DFT results

Within DFT-LDA, germanium-site indium (In_{Ge}) (site 12 of 12) in Ge12Si3Sn (Pm, #6) (1 in 24) (remark: doubtful) is found to have a net spin moment of the cell of 0.000 μB and a largest spin moment on one atom of 0.000 μB.

Within HSE, AgF2Na (C2/m, #12) is found to have a lattice constant a of 5.835 Å, a lattice constant b of 3.369 Å, a lattice constant c of 6.822 Å, a density of 4.359 g/cm³, a mean distance to the nearest neighbour of 2.111 Å and a β of the conventional cell of 106.4 °.